Q: What does vdW-DF3-opt1 give for the (100) surface of Ca2MgSe3 in Immm (6.1 Å film)?
A: The electron affinity (EA) is 3.91 eV.

Task: estimate the OFR2 result for La₃Rh₉B₂Sb in P3̄m1.
Answer: DOS near E_F (about ±0.4 eV) 0.696 states/eV per atom

Task: estimate the PET-OMAD-S (machine-learned potential) result for Be replacing Cd (BeCd) in cadmium cyanamide in R3̄m (1-in-13 replacement).
Answer: substitution energy -1.21 eV

Q: What does PBEsol+D3 give for a neutral Ga-site vacancy (VGa) (site 1 of 2) in In₅Ga₂PSb₆ in Cm (vs. pure elements, 42 atoms/cell) (remark: doubtful: it includes the strain energy of another functional's geometry)?
A: The defect formation energy is 2.47 eV.

Q: What does DFT-HSE06 give for the (001) surface of Cu4MnSe4 in I-42m (22.2 Å film) (remark: doubtful: this k-mesh is coarse for a metal)?
A: The work function Φ is 4.73 eV.

Q: What does HSE06+D3(BJ) give for Lu replacing Ti (LuTi) in 1T-titanium diselenide in P3̄m1 (25% Lu doping)?
A: The DOS near E_F (about ±0.4 eV) is 0.225 states/eV per atom.

Q: What does optB88-vdW give for a neutral Ga-site vacancy (VGa) (site 5 of 8) in Ga₈TeSe₅S₂ in Pm (vs. pure elements, 32 atoms/cell) (remark: doubtful: it includes the strain energy of another functional's geometry)?
A: The defect formation energy is 2.39 eV.

Q: What does DFT-PBEsol give for the (001) facet of SrBiAs in Cmcm (4.3 Å thick film)?
A: The surface energy σ is 0.53 J m⁻².

Task: estimate the DFT-r2SCAN result for CsRbLiDyBr₆ in Pmmm.
Answer: magnetic moment per atom 0.50 μB/atom

Q: What does rVV10 give for Mo₂VSe₆ in Cm?
A: The DOS near E_F (about ±0.4 eV) is 0.411 states/eV per atom, the spin polarization P close to the Fermi level is -9.81 % and the maximum atom-resolved spin moment is 0.496 μB.

Q: What does DFT-r2SCAN give for Zr replacing Ti (ZrTi) in Ti₂In₅ in P4/mbm (1-in-8 replacement)?
A: The cell parameter a is 10.07 angstrom, the lattice constant c is 3.004 angstrom, the ⟨d⟩ from the doped site to its 12 NNs is 3.057 angstrom and the relative change in mean atomic volume is 1.372 %.

Task: estimate the DFT-r2SCAN result for the (100) facet of KInTe₂ in I4/mcm (4.3 Å thick film).
Answer: surface energy σ 0.20 J m⁻²